DFT results

At the r2SCAN+rVV10 level, monolayer AlInSe2Te in the α-In2Se3 structure (bottom to top: Se-Al-Te-In-Se) (energy zero: polar form, fourfold metal down, structure: polarization reversed, lattice relaxed for this structure) (remark: not checked against measurements) shows an E − E_polar of -31.94 meV per 5-atom cell.

According to r2SCAN+rVV10, an α-In2Se3-type Al2Se2Te monolayer ordered Se-Al-Te-Al-Se upward (in a form that is polar, but stacked as AbBaC, on the polar form's lattice) (remark: not checked against measurements; the gap closes away from the polar form, so it's sensitive to the k-mesh) has an E − E_polar of -14.88 meV per 5-atom cell.

At the r2SCAN+rVV10 level, an α-In2Se3-type monolayer of Al2SeTe2 (Se-Al-Te-Al-Te from the bottom) (the polar form is the one with its fourfold metal below, in a form with sixfold metals and the middle anion off-centre, on its own relaxed lattice) (remark: not checked against measurements) shows an E − E_polar of 85.23 meV per 5-atom cell.

At the r2SCAN+rVV10 level, monolayer AlGaS2Se in the α-In2Se3 structure (bottom to top: S-Al-Se-Ga-S) (energy zero: polar form, fourfold metal down, structure: polarization reversed, lattice relaxed for this structure) (remark: not checked against measurements) shows an E − E_polar of -346.59 meV per 5-atom cell.

According to DFT-PBEsol, an α-In2Se3-type monolayer of In2SSe2 (S-In-Se-In-Se from the bottom) (the polar form is the one with its fourfold metal below, in a form that is polar, but stacked as AbBaC, on the polar form's lattice) (remark: not checked against measurements) has an E − E_polar of 5.02 meV per 5-atom cell.